Computed values

## dehydrated amorphous SiO2 with strained, exposed Si sites and 1.4 free OH/nm², surface Si atom (bonded to 3 O, and to O of the adsorbate; 1.3 Å below the adsorbate-free surface's top heavy atom) beside reacted CO2 (inserted into a surface Si-O bond), 0.69 nm⁻² coverage
PBEsol ΔSCF on r2SCAN+rVV10 geometries results
remark: its lab check passed, but had no case like this; one small patch, and a learned potential made the glass; the surface is metastable, as it has a lower form; other products may be lower
Si 2p3/2 XPS binding energy referred to the vacuum level of the surface before adsorption and calibrated to a single measured peak: 108.50 eV
ΔEB(Si 2p3/2) relative to the substrate line: -0.07 eV

## adsorbate-free Si(100) with buckled Si-Si dimers in a p(2×2) arrangement, surface Si atom (bonded to 3 Si, and to Cl of the adsorbate; 0.3 Å below the adsorbate-free surface's top heavy atom; one of 2 alike) beside intact adsorbed SOCl2, 0.85 nm⁻² coverage
PBEsol ΔSCF on r2SCAN+rVV10 geometries results
remark: its lab check passed, but had no case like this; at best metastable, as a reacted form is lower; a bond of the surface opens
Si 2p3/2 XPS binding energy referred to the vacuum level of the surface before adsorption and calibrated to a single measured peak: 105.15 eV
ΔEB(Si 2p3/2) relative to the substrate line: 0.81 eV

## bare NiSi(010), in the setting Pnma, whose b is the shortest axis, surface Si atom (bonded to 4 Ni and Si, and to C of the adsorbate; 0.1 Å above the adsorbate-free surface's top heavy atom) beside intact adsorbed hexafluoroacetylacetone (enol), coverage 0.89 per nm²
r2SCAN ΔSCF on r2SCAN+rVV10 geometries results
remark: its lab check passed, but had no case like this; the thin slab distorts; the surface is metastable, as it has a lower form
Si 2p3/2 binding energy (referenced to the Fermi level, calibrated to one measured line): 99.52 eV
ΔEB(Si 2p3/2) relative to the substrate line: -0.05 eV
initial-state part of BE(Si 2p3/2) − BE(substrate Si 2p3/2): -0.08 eV
relaxation contribution to the Si 2p3/2 chemical shift with respect to the substrate peak: 0.03 eV

## (0001) face of beta-Si3N4 bearing 6.0 NH2 and 6.0 NH species per square nanometre, Si atom (in F2Si; bonded to 2 F, and to N and Si of the surface) of reacted SiF2 (turned into F2H2NSi (with NH2 from the slab, on Si)), 0.67 nm⁻² coverage
HSE06 ΔSCF on r2SCAN+rVV10 geometries results
remark: its lab check passed, but had no case like this; other products may be lower
Si 2p3/2 XPS binding energy referred to the vacuum level of the surface before adsorption and calibrated to a single measured peak: 106.08 eV
ΔEB(Si 2p3/2) relative to the substrate line: 1.40 eV

## adsorbate-free (111) surface of CoSi2 with Si/Co/Si as its top three atomic layers, surface Si atom (bonded to 3 Co and 2 Si, and to Cl and Hf of the adsorbate; 0.1 Å below the adsorbate-free surface's top heavy atom; one of 2 alike) beside reacted HfCl4 (split into Cl3Hf (on Co and Si) and Cl (on Co and Si)), 0.91 nm⁻² coverage
RPBE ΔSCF on r2SCAN+rVV10 geometries results
remark: its lab check passed, but had no case like this; other products may be lower
Si 2p3/2 binding energy (referenced to the Fermi level, calibrated to one measured line): 99.55 eV
ΔEB(Si 2p3/2) relative to the substrate line: 0.05 eV

## non-crystalline InGaZnO4 carrying 6.9 OH per nm² of surface, Si atom (in SiH2; bonded to 2 H, and to 2 O of the surface) of reacted SiH2I2 (split into SiH2 (on O), I (on Zn) and I (on In)), 0.86 nm⁻² coverage
PBEsol ΔSCF on r2SCAN+rVV10 geometries results
remark: its lab check passed, but had no case like this; one small patch, and a learned potential made the glass; the surface is metastable, as it has a lower form; other products may be lower
Si 2p3/2 XPS binding energy referred to the vacuum level of the surface before adsorption and calibrated to a single measured peak: 105.76 eV